First-principles data

Crystal & Space group & System & Method & Remark & Result \\
\hline
InP & - & nitrogen substituting for phosphorus next to an indium vacancy, charge -2, spin 1/2, about Cs symmetry, nucleus: P with 3 In at 2.52 to 2.53 Å, 3.99 Å from the atom with the most spin, mean of 2 alike & PBEsol on HSE06 geometries & the isotropic part lacks core polarization; in a test radical the isotropic part was over 25% off the all-electron value & A$_{iso}$(³¹P) 59.3 MHz; b(³¹P) (A∥ = a + 2b) 10.3 MHz \\
α-quartz SiO$_{2}$(0001) slab with 9.7 F nm⁻² on the surface & - & etch step (*O)2SiF2 + Cl(g) → (*O)SiClF2 + *O• (Cl• breaking the Si-O back bond, from the Si side), 1.44 nm² slab cell & transition-state theory on HSE06-D3(BJ)//r²SCAN+rVV10 with a CCSD(T) cluster correction & this method missed its lab check on barriers; semilocal DFT tends to lower or remove radicals' barriers; without the halogen atom's spin-orbit coupling & log10 of the rate per empty site in s⁻¹ for gas-phase reactant at 1 Torr crossing the barrier at 25 °C -27.2; log10 of the rate per empty site in s⁻¹ for gas-phase reactant at 1 Torr crossing the barrier at 250 °C -13.6; log10 of the rate per empty site in s⁻¹ for gas-phase reactant at 1 Torr crossing the barrier at 600 °C -6.2 \\
P on Si's site near the interface of SiO2 on Si3N4 & - & 0.9 Å into the amorphous SiO2 from interface 2, at a site bonded to 1 N + 3 O & DFT-HSE06 & one site in one model; this method missed its lab check & thermodynamic transition level ε(+1/-1) relative to the valence band maximum of amorphous Si$_{3}$N$_{4}$ 2.44 eV; E$_{c}$ − E(+1/-1), amorphous Si$_{3}$N$_{4}$ 2.00 eV; thermodynamic transition level ε(+1/-1) relative to the valence band maximum of amorphous SiO$_{2}$ 4.78 eV; E$_{c}$ − E(+1/-1), amorphous SiO$_{2}$ 2.69 eV \\
bixbyite In2O3 & Ia-3 & C on O's site next to interstitial H, net spin 1 μB at charge 0 and 0 μB at charge -1 & DFT-r2SCAN & one charge is never the lowest (negative U); the carrier changes its orbital on the way; the host also self-traps holes; such barriers missed their lab check, and real ones can be far lower & E$_{b}$ (Marcus), hole capture, q = -1 0.23 eV \\
β-Si3N4(0001) with 6.0 NH2 and 6.0 NH per nm² & - & reaction Si-N-H* + AlMe3 → Si-N-AlMe2* + CH4 (next cycle's ligand exchange; following N-H* + SiCl4 → N-SiCl3* + HCl and then N-SiCl3* + NH3 → N-SiCl2(NH2)* + HCl and then N-SiCl2(NH2)* + NH3 → N-SiCl(NH2)2* + HCl and then N-SiCl(NH2)2* + NH3 → N-Si(NH2)3* + HCl; the grafted Si is bonded to one NH of the surface), 1.50 nm² cell & transition-state theory on HSE06-D3(BJ)//r²SCAN+rVV10 with a CCSD(T) cluster correction & r2SCAN+rVV10 missed its lab check on barriers & log10 reaction rate (s⁻¹ per free site, from the gas, 1 Torr, 400 °C) 0.8; log10(k$_{f}$/s⁻¹) at 100 °C starting from the adsorbed pre-reaction complex -6.1; log10(k$_{f}$/s⁻¹) at 200 °C starting from the adsorbed pre-reaction complex -2.3; log10(k$_{f}$/s⁻¹) at 300 °C starting from the adsorbed pre-reaction complex 0.1; log10(k$_{f}$/s⁻¹) at 400 °C starting from the adsorbed pre-reaction complex 1.9 \\
Li at the Σ5 (310)[001] symmetric tilt grain boundary in bcc Mo & - & one solute atom per 0.78 nm² & RPBE & the same calculation in r2SCAN missed its lab check & segregation energy at the most stable site, relative to a substitutional site in bulk Mo (negative = favorable segregation) -0.26 eV \\
crystalline InGaZnO$_{4}$ (R3m) containing 4.9×10²⁰ cm⁻³ of substitutional Hf on 4% of the Zn positions & - & crystal with separate Ga and Zn layers, neutral dopants in a periodic supercell, undoped r2SCAN lattice parameters, without SOC & LAK on r²SCAN geometries & the same calculation in HSE06 missed its lab check & conductivity effective mass along c (pristine host, rigid-band model, same electron density) 0.426 m_e; free-carrier optical mass for light polarized perpendicular to c (rigid-band host, equal electron concentration) 0.412 m_e \\
amorphous In-Zn oxide (In:Zn = 1:2) & - & Zn atom (bonded to 4 O; to 5 O without the defect; 3.25 Å from the defect) at interstitial H (charge -1; as a hydroxyl; nearest metals Zn at 2.7 Å, In at 2.7 Å, Zn at 2.8 Å, Zn at 3.1 Å and Zn at 3.1 Å) & DFT-r2SCAN & such values missed their lab check; a learned potential made the glass; it may ionize in a larger cell; metals trap two of the electrons, and in HSE06 such forms are almost never as stable as charge +1; includes a lasting rearrangement of the glass & ⁶⁷Zn C_Q 34.2 MHz; EFG asymmetry parameter η 0.31 \\
t-HfO$_{2}$ (101) slab in vacuum (P42/nmc, 6 cation layers) & - & indexed on a 3.6 × 3.6 × 5.2 Å cell, with 2 H2O taken up on each face, doped with 1 Si for Hf per 45 Å² cell, dopants in the second cation layer at the face with the lower vacuum level before doping & LDA on r²SCAN+rVV10 geometries & the same calculation in r2SCAN+rVV10 missed its lab check & segregation energy relative to the film center (negative = favorable) -0.175 eV per Si \\
Si-N bond breaking by acid hydrolysis (H$_{3}$O⁺ in water, Si3N4 cluster model Si(OH)$_{3}$-NHSiH$_{3}$) & - & 1 explicit waters beyond the reactants, c(etchant) = 1 mol/L, associative & ωB97M-V/SMD//B3LYP-D4 & this method missed its lab check; with so few waters the barrier may be far off; ωB97M-V's Si-N barriers are far below those from measured etch rates & in vacuo electronic energy contribution to the free energy of activation at 25 °C -109.8 kJ/mol; implicit solvation contribution to the free energy barrier at 25 °C 86.9 kJ/mol; zero-point component ΔE$_{ZPE}$ of the Gibbs activation energy at 25 °C 5.7 kJ/mol; thermal enthalpy term in the activation free energy at 25 °C 0.9 kJ/mol; entropic contribution (−TΔS‡) to the Gibbs free energy of activation at 25 °C 40.1 kJ/mol \\
GaAs & - & oxygen substituting for arsenic next to an arsenic vacancy, net spin moment: 0 μB for charge 0, 1 μB for charge -1 & HSE06 + one-dimensional multiphonon theory & one charge is never the lowest (negative U); the same atoms are lower as another defect; from an extrapolated curve; other routes probably dominate; such values missed their lab check badly, and real capture can be far faster & direct NMP hole capture cross section, 300 K, charge state -1 1.1e-22 cm²; direct NMP hole capture cross section, 450 K, charge state -1 2e-20 cm²; nonradiative hole capture coefficient at room temperature, direct multiphonon emission, for a centre initially in charge state -1 1.6e-15 cm³/s; apparent activation energy E$_{σ}$ for hole capture at charge -1, from the cross-section near 300 K 0.37 eV \\
Hf-N bond-breaking reaction in wet etching of an oxidized hafnium nitride surface (modeled as the cluster Hf(OH)$_{3}$-NHHf(OH)$_{3}$) by aqueous HF & - & with 3 extra explicit water molecules and 1 M etchant, route where the new group first attaches to the metal & LC-ωPBE-D3(BJ)/SMD//B3LYP-D4 & this method missed its lab check; the metal has fewer neighbors than in many solids, so may react far more easily than its film; the metal may hold too few waters; ωB97M-V's barriers on metals are below measured ones; forms with a further bridge, which can be much lower, were left out & Gibbs free energy of activation ΔG‡ at 25 °C for the greatest climb from the reactants or any previously reached minimum 68.0 kJ/mol; log10 k (Eyring, per bond, k in s⁻¹, 25 °C, 1 M etchant) 0.9 \\
the reaction Ru(acac)3* + O* → Ru(CH3C(O)CHC(CH2)O)(acac)2* + OH* on Ru(0001) precovered with 5.0 O per nm² & - & 1.59 nm² cell, acac: acetylacetonate & optB88-vdW//rev-vdW-DF2 & the same calculation in rev-vdW-DF2 missed its lab check on clean surfaces' barriers; the clean surface's cell may differ in width & coverage-induced shift of the transition-state energy from its clean-surface value, both relative to the gas phase 0.98 eV \\
a 4-layer stack of GaS in AbbA BccB CbbC BccB stacking & - & sites lettered from the bottom, anions in capitals & rev-vdW-DF2 & not checked against measurements & lattice const. (fixed to the 1L value) 3.600 Å; out-of-plane potential difference (top minus bottom, in vacuum) -18.4 mV; 2D polarization P$_{z}$ (+z upward, normal to the layers) -0.163 pC/m \\
single-layer Ga$_{2}$Te$_{3}$ with an α-In$_{2}$Se$_{3}$-type structure & - & geometry optimized from a polar guess, CN 4 metal at the bottom and CN 6 metal at the top & DFT (LDA) & not checked against measurements; rough, as the gap is nearly or fully closed; the polar form is unstable; another form is lower than the polar one & thickness d (outermost atomic plane to outermost atomic plane) 6.84 Å; vertical position of the middle anion relative to the mean of the two metal heights (positive up) 0.426 Å; 2D polarization P$_{z}$ (+z upward, normal to the layers) -7.2 pC/m; V(top vacuum) − V(bottom vacuum) -0.813 V \\
pristine Ta(110) & - & C atom (in C8H13Pt; bonded to H, 2 C and Pt, and to Ta of the surface) of reacted Pt(MeCp)Me3 (split into C8H13Pt (on Ta) and CH3 (on Ta)), θ = 0.81 nm⁻² & PBEsol ΔSCF on r²SCAN+rVV10 geometries & not checked against measurements; other products may be lower & core-level C 1s binding-energy shift (relative to C bonded to H, 2 C and Pt in gaseous Pt(MeCp)Me3, a mean over 2 such atoms, after adding the adsorbate-free surface's work function) -1.00 eV \\
non-crystalline HfO$_{2}$ carrying 6.7 fluorine atoms per nm² of surface & - & F atom (bonded to Xe) of intact adsorbed XeF2, θ = 0.84 nm⁻² & PBEsol ΔSCF on r²SCAN+rVV10 geometries & its lab check passed, but had no case like this; one small patch, and a learned potential made the glass; the surface is metastable, as it has a lower form; at best metastable, as a reacted form is lower; less sure, as electrons probably drifted into a level that the hole pulls down & E$_{B}$(F 1s) (adsorbate-free surface E$_{vac}$ = 0, calibrated to one experimental line) 690.75 eV \\
TS of the protolysis Ru(OH)$_{2}$F$_{3}$(g) + H$_{2}$O(g) → Ru(OH)$_{3}$F$_{2}$(g) + HF(g) & - & on the doublet potential energy surface & ωB97X-D3(BJ) & - & magnitude of ν$_{imag}$ 770 1/cm; Hirshfeld charge of the first reactant fragment -0.08 e; net spin population (α − β) on the first reactant moiety 1.00 \\
4H-SiC & P6$_{3}$mc & aluminum substituting for silicon next to chlorine substituting for carbon, 4H polytype, charge +1, spin 1/2, on the hexagonal site of C and the hexagonal site of Si, about Cs symmetry, nucleus: Al with 3 C at 1.91 Å and 1 Cl at 2.30 Å, part of the defect, 3.88 Å from the atom with the most spin & PBEsol on HSE06 geometries & - & ²⁷Al quadrupolar coupling constant 28.1 MHz; local spin population from Voronoi analysis 0.000 electrons \\
gas-phase NiHCl···AlH$_{3}$ adduct formed prior to ligand exchange to NiH$_{2}$ and AlH$_{2}$Cl & - & multiplicity = 3 & ωB97M-V//ωB97X-D3(BJ) & not checked against measurements & enthalpy change from the free reactants at 298 K -163.3 kJ/mol \\
Ru diffusion in the fcc Rh matrix, away from grain boundaries & - & - & RPBE & the same calculation in r2SCAN missed its lab check; not relaxed in its magnetic state & activation energy for diffusion (including any defect formation energy) 3.76 eV \\
vacancy-compensated antipolar Pbca-Hf$_{0.5}$Zr$_{0.5}$O$_{2}$ (3.12 cation% Al, 3.12 cation% Sc, 1.56% of O sites vacant) & - & zero pressure, one Hf$_{15}$Zr$_{15}$AlScO$_{63}$ SQS & DFT-PBEsol & not checked against measurements & energy referenced to the polar Pca21 structure -11.3 meV per formula unit \\
adlayer of dmap on Al-terminated NiAl(100) & - & 1.49 nm² cell, dmap: 1-dimethylamino-2-propoxide & optB88-vdW//rev-vdW-DF2 & not checked against measurements; a forced packing, past saturation & average formation energy ΔE$_{form}$ per adsorbed species at 5.4 adsorbates/nm², with gaseous CH$_{4}$, H$_{2}$O, NH$_{3}$ and H$_{2}$ as references 3.10 eV; average formation energy ΔE$_{form}$ per adsorbed species at 6.0 adsorbates/nm², with gaseous CH$_{4}$, H$_{2}$O, NH$_{3}$ and H$_{2}$ as references 3.58 eV \\
Nb$_{4}$N$_{3}$ & I4/mmm & vacancy-assisted zirconium migration, substitutional on the Nb site, paired with V_Nb & PBEsol on r²SCAN geometries & not checked against measurements & solute–vacancy binding energy (positive = attractive) 0.06 eV \\
V/N co-substituted tetragonal ZrO$_{2}$ of space group P42/nmc, with V on 6.25% of cation sites and N on 3.12% of anion sites & - & zero pressure, one Zr$_{30}$V$_{2}$O$_{62}$N$_{2}$ SQS & r²SCAN+rVV10 & - & mean atomic charge of V from Bader analysis 2.23 e; mean atomic charge of Zr from Bader analysis 2.69 e; mean atomic charge of O from Bader analysis -1.33 e; mean atomic charge of N from Bader analysis -1.35 e \\
isolated Bi adatom at the A-type step (square microfacet) of Zn(0001) & - & - & r²SCAN+rVV10 & this method missed its lab check on barriers & terrace hopping barrier, upper terrace 0.099 eV; activation energy for adatom hopping along the foot of the step 0.489 eV; energy barrier for an adatom at the upper step edge to hop down to the lower terrace 0.054 eV; E$_{ES}$ (hopping), descent saddle relative to terrace saddle -0.045 eV; activation energy for step descent via the exchange mechanism, starting at the upper edge 0.054 eV; excess energy of the exchange-descent transition state over the terrace-diffusion transition state -0.045 eV \\
the reaction SiH3CH3* → CH3* + SiH3* on Si-terminated CoSi2(111) precovered with 1.8 PF3 per nm² & - & 1.12 nm² cell & RPBE//rev-vdW-DF2 & - & transition-state energy relative to the separately adsorbed products 2.21 eV; apparent activation barrier, referenced to the gas-phase reactant 2.04 eV; coverage-induced shift of the transition-state energy from its clean-surface value, both relative to the gas phase -0.06 eV \\
hexagonal La2O3 & P-3m1 & C on La's site, net spin 1 μB at charge -2 and 2 μB at charge -3, in a metastable form at charge -3 & HISS & it has rearranged away from the named sites; one charge is never the lowest (negative U); the same atoms are lower as another defect & mass-weighted lattice relaxation ΔQ between the -2 and -3 charge states 3.34 amu^½ Å; maximum atomic displacement between charge states -2 and -3 0.34 Å \\
indium gallium oxide (amorphous, 3 In per 1 Ga) & - & H atom (neighbours In at 1.84 Å (which has 5 O), In at 1.86 Å (5 O); nearest O at 2.40 and 2.53 Å; H at 2.20 Å) at an O vacancy holding two H (charge 0; as two H on metals; the missing O was bonded to 3 In and 1 Ga; nearest metals In at 2.1 Å, Ga at 2.2 Å, In at 2.3 Å, In at 2.4 Å and In at 3.3 Å) & DFT-r2SCAN & such values missed their lab check, which had only other elements; a learned potential made the glass & ²H quadrupole coupling C_Q (eQV_zz/h) 0.082 MHz; EFG asymmetry parameter η 0.06 \\
monoclinic Ga$_{2}$O$_{3}$ & - & zirconium substituting for gallium next to an oxygen vacancy, Ga site with 6 O neighbours at a mean 2.00 Å and O site with 3 Ga neighbours at a mean 1.87 Å, magnetic moment 0 μ_B at q = +1 and 1 μ_B at q = 0 & DFT-HSE06 & the pair isn't bound at some charges; from an extrapolated curve; such barriers missed their lab check, and real ones can be far lower & Marcus activation energy for electron capture by the defect in charge state +1 0.27 eV \\
B-N bond hydrolysis of B(NH$_{2}$)$_{2}$-NHB(NH$_{2}$)$_{2}$ (BN cluster model) in water with H$_{3}$PO$_{4}$ assistance & - & associative attack at 1 molar etchant, with 3 more water molecules included explicitly & r²SCAN-D4/SMD//B3LYP-D4 & this method missed its lab check; the change with temperature is unreliable; probably overstates the barrier, as another protonated group would leave first & log10 k (Eyring, per bond, k in s⁻¹, 80 °C, 1 M etchant) 3.9; log10 k (Eyring, per bond, k in s⁻¹, 160 °C, 1 M etchant) 5.6 \\
precursor complex for gas-phase protolysis, Sb(N(CH$_{3}$)$_{2}$)3 + CH$_{3}$OH → Sb(N(CH$_{3}$)$_{2}$)2(CH$_{3}$O) + HN(CH$_{3}$)$_{2}$ & - & singlet state & ωB97X-D3(BJ) & - & hydrogen–nitrogen distance for the bond that the reaction forms 1.87 Å; Mayer bond order (MBO) of the H–N bond created during the reaction 0.07 \\